Calculated properties

Within PET-OMAD-S (machine-learned potential), TiCrC$_2$ (11$\bar{2}$0) [R$\bar{3}$m] (8.8 Å thick layer) is found to have a surface energy per unit area of 2.93 J/m2.
Experimentally, Cd (phase not stated) has a mean surface energy of 0.67 J/m² (573 K). hcp elemental cadmium (10$\bar{1}$0) (7.6 Å thick layer) was studied in PBE+D3 (remark: doubtful), where its surface energy per unit area equals 0.63 J/m2.
Within PET-OMAD-S (machine-learned potential), the (100) surface of Cu2ZnPbS4 [I-4] (5.5 Å film) is found to have a surface energy per unit area of 0.45 J/m2.
The (001) surface of NiSi [Pmmn] (18.7 Å film) was studied in LDA (remark: doubtful: it includes the strain energy of another functional's geometry), where its surface energy per unit area equals 2.22 J/m2.
InGaNAs (11$\bar{2}$0) [P3m1] (7.6 Å thick layer) was studied in r²SCAN (remark: doubtful: it includes the strain energy of another functional's geometry), where its surface energy per unit area equals 0.57 J/m2.
Within PBE, Pt$_3$Se$_4$Te$_2$ (100) [C2/m] (10.1 Å thick layer) is found to have a surface energy per unit area of 0.61 J/m2.
Fe$_3$Ge (111) [Pm$\bar{3}$m] (8.3 Å thick layer) was studied in revPBE (remark: doubtful: it includes the strain energy of another functional's geometry), where its surface energy per unit area equals 1.30 J/m2.
ordered W$_{0.5}$Mo$_{0.5}$ (010) [Cmmm] (9.0 Å thick layer) was studied in LDA (remark: doubtful: it includes the strain energy of another functional's geometry), where its surface energy per unit area equals 3.46 J/m2.
Within EAM (force field), the (10-10) surface of W2Mo [P-3m1] (3.8 Å film) is found to have a surface energy per unit area of 3.02 J/m2.
Zr$_3$CN$_2$ (010) [Immm] (4.6 Å thick layer) was studied in optB88-vdW (remark: doubtful: it includes the strain energy of another functional's geometry), where its surface energy per unit area equals 1.88 J/m2.
The (001) surface of PdSi [Pmmn] (15.0 Å film) was studied in r2SCAN+rVV10 (remark: doubtful: it includes the strain energy of another functional's geometry), where its surface energy per unit area equals 1.35 J/m2.
The (100) surface of Ni2B [I4/mcm] (7.4 Å film) was studied in WC (remark: doubtful: it includes the strain energy of another functional's geometry), where its surface energy per unit area equals 3.04 J/m2.
Within MACE-MPA-0 (machine-learned potential), AlCu (10$\bar{1}$1) [R$\bar{3}$m] (7.2 Å thick layer) is found to have a surface energy per unit area of 0.95 J/m2.
The (110) surface of TaAs [I41md] (6.1 Å film) was studied in PBEsol, where its surface energy per unit area equals 2.15 J/m2.
TiTaRu$_2$ (110) [P4/mmm] (4.3 Å thick layer) was studied in r²SCAN, where its surface energy per unit area equals 2.36 J/m2.
Within PBE, calcium diantimonide (100) [Cmcm] (9.1 Å thick layer) (remark: doubtful: it includes the strain energy of another functional's geometry) is found to have a surface energy per unit area of 0.63 J/m2.
RuNiAl$_3$ (100) [I4mm] (10.7 Å thick layer) was studied in PBEsol, where its surface energy per unit area equals 2.51 J/m2.
NaMoSO (11$\bar{2}$0) [R3m] (4.6 Å thick layer) was studied in PET-MAD-S 1.6 (machine-learned potential) (remark: doubtful: the cells may differ in a second way, such as a distortion that only some of them made, so their differences needn't come from the stated change), where its surface energy per unit area equals 0.54 J/m2.
Within PBEsol+D3(BJ), rocksalt calcium monotelluride (001) [Fm$\bar{3}$m] (9.4 Å thick layer) (remark: doubtful: it includes the strain energy of another functional's geometry) is found to have a surface energy per unit area of 0.62 J/m2.
Within MACE-MPA-0 (machine-learned potential), zincblende indium monobismuthide (110) (4.8 Å thick layer) is found to have a surface energy per unit area of 0.24 J/m2.
Zr$_2$CN (110) [P4/mmm] (11.6 Å thick layer) was studied in PBE, where its surface energy per unit area equals 1.45 J/m2.
dibarium silicide (111) [Fm$\bar{3}$m] (4.6 Å thick layer) was studied in PET-OMat-S (machine-learned potential), where its surface energy per unit area equals 0.28 J/m2.
The (110) surface of AlSb [F-43m] (4.4 Å film) was studied in MACE-MPA-0 (machine-learned potential), where its surface energy per unit area equals 0.46 J/m2.
Within SevenNet-l3i5 (machine-learned potential), ordered Hf$_{0.5}$Ti$_{0.5}$Si$_2$ (010) [Amm2] (7.2 Å thick layer) is found to have a surface energy per unit area of 2.00 J/m2.